DFT results

compound; system; functional; remark; molecular adsorption energy, E(surface + molecule) − E(surface) − E(molecule) [eV]
methylated a-SiO2 representing SiOCH, with surface densities of 2.8 nm⁻² for Si-CH3 and 1.4 nm⁻² for OH; "bis(ethylcyclopentadienyl)ruthenium adsorbed on a full inhibitor layer of butanoic acid (bound by nPrCOOH + OH* → C4H7O2* + H2O; 0.7 per nm²), surface cell area 1.45 nm²"; ωB97M-V//r2SCAN+rVV10; "not checked against measurements; one patch of a glass that a learned potential made; the slab may have a lower form"; -0.78